Simulation summary

Crystal; Symmetry; Case; Method; Remark; Result
gas-phase reaction CH3C(O)OH + Si(OCH3)(OSiH3)3 → CH3OH + Si(OSiH3)3(OC(O)(CH3)); -; "second reactant: a molecular model of a methoxy group; surface modeled: silica"; transition-state theory with Eckart tunneling on r²SCAN-D4//ωB97X-D3(BJ); not checked against measurements; "log10 of the rate constant in cm³ molecule⁻¹ s⁻¹ (100 °C, high-pressure limit) -20.8; log10 of the rate constant in cm³ molecule⁻¹ s⁻¹ (200 °C, high-pressure limit) -20.1; log10 of the rate constant in cm³ molecule⁻¹ s⁻¹ (300 °C, high-pressure limit) -19.5; log10 of the rate constant in cm³ molecule⁻¹ s⁻¹ (400 °C, high-pressure limit) -19.1"
polar Pca2₁ phase of ZrO2 with 12.5 cat.% In and 12.5 cat.% Nb; -; unstressed, one Zr24In4Nb4O64 special quasi-random structure, single-domain, long axis labelled 1, positive 3 along the polarization relative to the fluorite parent phase; DFT (r2SCAN); not checked against measurements; "elastic constant C44 80 GPa; elastic constant C55 68 GPa; elastic constant C66 107 GPa"
Ne + Ni system (two neutral atoms in free space); -; lowest electronic state found, unrestricted calculation; scalar-relativistic r²SCAN; -; "expectation value of S² (0.45 Å apart) 0.00; expectation value of S² (0.5 Å apart) 0.00; expectation value of S² (0.6 Å apart) 0.00; expectation value of S² (0.7 Å apart) 0.00; expectation value of S² (0.8 Å apart) 0.00; expectation value of S² (0.9 Å apart) 0.00"
an isolated pair of neutral He and Rb atoms; -; lowest electronic state found, spin-unrestricted; scalar-relativistic r²SCAN; -; "expectation value of S² (1.3 Å apart) 0.75; expectation value of S² (1.4 Å apart) 0.75; expectation value of S² (1.5 Å apart) 0.75; expectation value of S² (1.6 Å apart) 0.75; expectation value of S² (1.8 Å apart) 0.75; expectation value of S² (2 Å apart) 0.75"
SiO2 on Si(001) (model 3); -; Si dangling bond (backed by three Si, a centre of the Pb family) with added SH near the interface, 0.9 Å into the Si from interface 1; hybrid DFT (HSE06); "one site in one model; shallow levels aren't counted; a lower structure may be missing"; stable charge across the gap of Si 0.00 e
CuAl; C2/m; Al_Cu-V_Cu pair, lattice parameter β = 125 deg; DFT-PBEsol; not checked against measurements; binding energy (positive if they attract) (Cu vacancy and Al on Cu's site) 0.11 eV
Ruddlesden–Popper (RP) compound Ca4Sn3O10; -; stress-free, space group P21/c, the ideal Ruddlesden-Popper cell's axes a ≤ b, single domain at 0 K and fixed strain; DFT (LDA); the Ruddlesden-Popper cell can't hold tilts that may lower it; "lowest principal static permittivity 13.4; middle principal static permittivity 14.0; highest principal static permittivity 16.0"
Ru(10-15): N2* → 2 N*; -; -; rev-vdW-DF2; -; "N-N distance in the transition state (breaking bond) 1.80 Å; magnitude of the transition state's imaginary frequency (rigid slab) 500 cm-1; net Bader charge on the adsorbate in the transition state -1.33 e; zero-point correction to the forward barrier -0.04 eV"
amorphous In-Ga-Zn oxide (In:Ga:Zn = 2:2:1); -; "Ga atom (bonded to 4 O; 3.90 Å from the defect) at interstitial H (charge -1; as H on metal; nearest metals Ga at 1.7 Å, Zn at 1.8 Å, Zn at 2.7 Å, Ga at 3.0 Å and Ga at 3.1 Å)"; DFT (r2SCAN); "such values missed their lab check; a learned potential made the glass; usually not the lowest form at this charge"; "quadrupole coupling C_Q of ⁷¹Ga 30.3 MHz; field-gradient asymmetry η 0.73"
polar orthorhombic Hf0.5Zr0.5O2 whose cation sites are 6.25% Ga and 6.25% Sc, with 3.12% of the O sites vacant to compensate; -; unstressed, one Hf14Zr14Ga2Sc2O62 special quasi-random structure, single-domain, long axis labelled 1, positive 3 along the polarization relative to the fluorite parent phase; DFT (r2SCAN); "not checked against measurements; a more distorted form of the stress-free polar phase is lower"; "piezoelectric constant e33 -1.49 C/m²; piezoelectric constant e31 -1.90 C/m²; piezoelectric constant e32 -1.56 C/m²; piezoelectric constant e15 -0.24 C/m²; piezoelectric constant e24 0.55 C/m²"
SrZrO3 perovskite; -; epitaxial (001) film, -3% in-plane biaxial strain, P21/m symmetry; r²SCAN+rVV10; not checked against measurements; "effective coordination number of Zr 5.9; largest displacement of Zr from its ideal site 0.00 Å; largest displacement of O from its ideal site 0.53 Å"
Ti substituting for Hf in a stack of monoclinic HfO2(010) sandwiched between Mo(110) electrodes with 5.6 extra O atoms/nm²; -; in the m-HfO2 dielectric, 3.2 Å from the terminating plane of the electrode at interface 1, first shell of 7 O, density per area 9.4×10¹³ cm⁻²; DFT (r2SCAN); "one site in one model; not checked against measurements"; formation energy at the electrode's Fermi level (against hcp Ti and hcp Hf) 1.36 eV
clean Cu(111) surface; -; trimethoxy(propyl)silane adsorbed, supercell area of 1.48 nm²; RPBE//r²SCAN+rVV10; not checked against measurements; molecular adsorption energy (negative if bound) 0.76 eV
H interstitial in amorphous In-Ga-Zn-O (In:Ga:Zn = 1:2:1); -; number of atoms: 171, sample index: 1, Fermi level: CBM, reference: ½H2; HISS; "a learned potential made the glass; not checked against measurements; includes a lasting rearrangement of the glass"; formation energy at the most stable site (charge -1, as a hydroxyl beside two trapped electrons) 0.13 eV
(Mg, Zr)-codoped w-AlN with Mg on 8.33% and Zr on 8.33% of cation sites; -; (0001) film, εxx = εyy = 0%, single SQS cell (Al40Mg4Zr4N48), single ferroelectric domain; DFT-PBEsol; not checked against measurements; "elastic constant C11 329 GPa; elastic constant C12 138 GPa; elastic constant C13 115 GPa; elastic constant C33 277 GPa; elastic constant C44 98 GPa"
Mo3Al; Pm-3n; randomly placed Al vacancies, 12.0 per 100 lattice sites, or 48% of the Al sites, atoms at rest, averaged over directions; LDA + Kubo-Greenwood on PBEsol geometries; not checked against measurements; "residual resistivity 88.1 μΩ cm; residual resistivity per defect concentration 7.4 μΩ cm per % of sites"
neutral loss of AsH3 on electron ionization of gaseous WCl5(AsH3) (products: WCl5⁺ + AsH3 + 2 e⁻); -; -; r²SCAN-D4//ωB97X-D3(BJ); not checked against measurements; thermochemical threshold energy at 0 K 8.78 eV
amorphous GaZnO_x (Ga/Zn = 1/5); -; "O atom (neighbours Zn at 1.93 Å (which has 3 O), Zn at 1.94 Å (4 O), Zn at 2.04 Å (4 O), Zn at 2.10 Å (4 O); 2.91 Å from the defect) at an O vacancy (charge +1; the missing O was bonded to 4 Zn; nearest metals Zn at 1.5 Å, Zn at 2.0 Å, Zn at 2.0 Å, Zn at 2.9 Å and Zn at 3.5 Å)"; LAK on r²SCAN geometries; "a learned potential made the glass; this form is never the stable one in HSE06"; "net s spin on the atom (in its PAW sphere) 0.004 electrons; net p spin on the atom (in its PAW sphere) 0.053 electrons"
beta-Si3N4; P63/m; interstitial H next to interstitial O, charge 0, spin 1/2, about C1 symmetry, nucleus: Si with 4 N at 1.73 to 1.74 Å, 2.96 Å from the atom with the most spin; hybrid DFT (HSE06); "this charge is never the stable one; the isotropic part lacks core polarization"; "isotropic ²⁹Si hyperfine coupling a -2.04 MHz; axial ²⁹Si hyperfine coupling b (A∥ = a + 2b) -0.47 MHz"
bare TiN(100); -; "reaction Ru(dmbd)(CO)3 → RuC9H10O3* (in which its C bonds to the surface's N; Ru(dmbd)(CO)3 = tricarbonyl(2,3-dimethylbutadiene)ruthenium), 1.16 nm² cell, gas at 10 Pa"; transition-state theory on r²SCAN+rVV10; "this method missed its lab check on sticking probabilities; the product can fall back, so it assumes a further step that takes 1 s"; "log10 of the net rate per site in s⁻¹, ignoring competing reactions (150 °C) -4.2; log10 of the net rate per site in s⁻¹, ignoring competing reactions (250 °C) -3.4; log10 of the net rate per site in s⁻¹, ignoring competing reactions (350 °C) -5.0; log10 of the net rate per site in s⁻¹, ignoring competing reactions (450 °C) -6.5"
low-density amorphous structure of InGaZnO4 at 5.53 grams per cubic centimetre; -; "O atom (bonded to 3 In; 3.23 Å from the defect) at an O vacancy (charge 0; the missing O was bonded to 2 In and 2 Zn; nearest metals In at 1.6 Å, In at 1.9 Å, Zn at 2.4 Å, Zn at 3.1 Å and Ga at 3.6 Å)"; DFT (r2SCAN); "not checked against measurements; a learned potential made the glass; with the core hole its sign may differ"; "initial-state O 1s binding-energy shift (relative to its element's mean in the defect-free film) -0.81 eV; initial-state O 1s binding-energy shift (relative to the same atom without the defect) -0.19 eV"
AlN (wurtzite, P6_3mc); -; (0001) thin film under +2% epitaxial strain, equal biaxial, single domain; DFT-PBEsol; not checked against measurements; piezoelectric constant d33,f of a clamped film (along its normal) 6.80 pm/V
pseudomorphic Re film on Ag(100); -; θ = 3 ML; r²SCAN+rVV10; -; "work function 4.94 eV; shortest distance from the first layer to substrate Ag 2.89 Å; Bader charge per atom of the first layer 0.08 e; magnitude of the top layer's Hirshfeld spin moment per atom 0.00 μB; top layer's d-band centre relative to the Fermi level -0.75 eV"
dissociation of SiHN(C(CH3)(NCH3))(CH3)* into SiN(C(CH3)(NCH3))(CH3)* and H* on Rh(111); -; -; harmonic transition-state theory on r²SCAN+rVV10//rev-vdW-DF2; "the same calculation in rev-vdW-DF2 missed its lab check on barriers; no saddle, as the path falls straight to the products; the slab's lower magnetic state isn't used"; "log10 of the forward rate constant in s⁻¹ (200 °C) 12.8; log10 of the forward rate constant in s⁻¹ (300 °C) 12.8; log10 of the forward rate constant in s⁻¹ (400 °C) 12.8; log10 of the backward rate constant in s⁻¹ (300 °C, per site at unit coverages) 10.0"